DFT results

With HSE06 hybrid DFT, we obtain for a (101) slab of tetragonal SrNi2Ge2 (No. 139) (3.8 Å slab) (remark: doubtful) an electronic DOS in a window of about ±0.2 eV centered on the Fermi energy of 0.272 states/eV per atom. Calculations on a (100) slab of tetragonal BaMgAg (No. 139) (11.8 Å slab) with N12 yield an electronic DOS in a window of about ±0.2 eV centered on the Fermi energy of 0.772 states/eV per atom. Calculations on a (11-20) slab of hexagonal Mg4IrPdIn2 (No. 187) (9.2 Å slab) with r2SCAN meta-GGA (remark: doubtful) yield an electronic DOS in a window of about ±0.2 eV centered on the Fermi energy of 0.494 states/eV per atom. With DFT-LDA, we obtain for rhombohedral BaMgCu2 (No. 166) an electronic DOS in a window of about ±0.2 eV centered on the Fermi energy of 0.571 states/eV per atom and an average v_F of 5.280 10⁵ m/s. Calculations on RuRh2 (P-3m1) with r2SCAN meta-GGA yield an electronic DOS in a window of about ±0.2 eV centered on the Fermi energy of 1.044 states/eV per atom and an average v_F of 5.627 10⁵ m/s. Calculations on a slab cut parallel to the (100) plane of Co3PtNi2 (≈11-Å-thick layer with the outermost Ni substituted by Pd, indices in the ordered crystal's lattice basis) with BEEF-vdW yield an electronic DOS in a window of about ±0.2 eV centered on the Fermi energy of 1.073 states/eV per atom, a spin polarisation near the Fermi level of -70.11 % and a maximum local spin moment of 1.896 μB. With GGA-PBEsol, we obtain for a (10-10) slab of hexagonal Sc3NiAl3Si2 (No. 189) (17.0 Å slab) an electronic DOS in a window of about ±0.2 eV centered on the Fermi energy of 0.412 states/eV per atom. With HSE06 hybrid DFT, we obtain for monoclinic FePd3Au (No. 15) an electronic DOS in a window of about ±0.2 eV centered on the Fermi energy of 0.284 states/eV per atom, a spin polarisation near the Fermi level of -21.83 % and a maximum local spin moment of 3.648 μB.